Simulation summary

## ErFeC (space group P42/mmc)
r²SCAN results
density: 8.45 g/cm³
energy above competing phases: 25 meV/atom
states at Fermi level: 0.17 per eV per atom

## Co3O2F4 (space group P21)
r²SCAN results
largest atomic moment: 2.64 μB
magnetisation: 0.00 T
lead of parallel spins over the best other order: -195 meV per magnetic atom

## Au₂Mn₂O₅ (space group No. 166)
r2SCAN+U results
remark: the magnetic order is undecided
largest atomic moment: 2.75 μB
magnetisation: 0.53 T
size of the spin polarisation at Fermi level: 66 %
lead of parallel spins over the best other order: 1 meV per magnetic atom

## Ca₄O₃ (space group No. 129)
r²SCAN results
magnetic moment: 0.00 μB/atom

## Cr₂TaC₂P (space group No. 194), double counting: fixed, bands: r2scan, kelvin: 600
r2SCAN+DMFT at 600 K with a fixed double counting results
magnetic ions' share of the states at the poorer edge of the gap by DMFT, taken as 0 if there is no gap or a wide band sets it: 0.00 %

## Ti2Co3IrIn2 (space group P4/nmm)
r²SCAN results
bulk modulus: 166 GPa

## WTa₃ (space group No. 71)
r²SCAN results
bulk modulus: 226 GPa

## Mn₂Mg₃N₄ (space group No. 1)
r²SCAN results
density: 4.23 g/cm³
energy above competing phases: 72 meV/atom
cohesive energy: 4.17 eV/atom

## NbZrBaSe₅ (space group No. 2)
r²SCAN results
largest atomic moment: 0.48 μB
magnetisation: 0.00 T
lead of parallel spins over the best other order: -7 meV per magnetic atom

## MnRu3 (space group Pm-3m)
r²SCAN results
volume: 13.6 Å³/atom

## Zn₂CuO₃ (space group No. 9)
r²SCAN results
volume: 11.4 Å³/atom

## WGa₂N₄ (space group No. 9)
r²SCAN results
calculated least direct gap: 1.57 eV